{"formula": "interstitial H near the interface of SiO2 on relaxed Si0.75Ge0.25(001)", "case": "8.6-Å depth in Si₀.₇₅Ge₀.₂₅ relative to interface 1, 2 Si first neighbours at q = +1 versus 1 at q = -1", "xc": "TASK", "remark": "one site in one model; its depth differs with its charge; the same calculation in HSE06 missed its lab check", "(+1/-1) charge transition level above the VBM of Si₀.₇₅Ge₀.₂₅ [eV]": 0.38}
{"formula": "wurtzite zinc monoxide", "case": "Au replacing Zn, off-centre Au configuration, q = +1, n_def = 1 × 10^20 cm^-3, phonon–electron scattering omitted", "xc": "r²SCAN + T-matrix and Boltzmann transport", "remark": "this method missed its lab check on dopants that give free carriers; the defect's scattering is probably a little low; sensitive to a small gap between the defect's levels", "average inverse phonon lifetime due to defects at 1.5 THz [ns⁻¹]": 21, "average inverse phonon lifetime due to defects at 2 THz [ns⁻¹]": 120, "average inverse phonon lifetime due to defects at 3 THz [ns⁻¹]": 53, "average inverse phonon lifetime due to defects at 4 THz [ns⁻¹]": 53}
{"formula": "otherwise H-terminated Ge(001)-(2×1)", "case": "reaction SiF4(g) → SiF3* + F* (dissociative adsorption) at the two atoms of one dimer (bare Ge and bare Ge), 2.56 nm² surface cell", "xc": "r²SCAN+rVV10", "ZPE correction to the activation barrier, relative to the adsorbed state [eV]": -0.02, "ZPE(TS) − ZPE(separated reactants) [eV]": -0.01, "change in zero-point energy on adsorption, before reaction [eV]": 0.01, "zero-point correction to ΔE_rxn, from the separated reactants to the product [eV]": 0.00}
{"formula": "CH₃CH(CH₃)OH* → CH₃CH(CH₂)OH* + H* on Cp-precovered Rh(111) (1.9 Cp/nm²)", "case": "surface cell area 1.57 nm²", "xc": "harmonic transition-state theory on rev-vdW-DF2", "remark": "this method missed its lab check on clean surfaces' barriers; any barrier to entering the layer is left out; may be too fast, as any rise to the separated fragments isn't counted", "log₁₀ of the reaction probability per gas-surface collision at 300 °C, without blocking by the layer": -3.5}